We ran an optimally tuned hybrid (PBE-based) on CuLuTe$_4$Zn$_2$ [R3m] and found that its second central moment of the Wannier function used in the tuning procedure is 3.21 Å².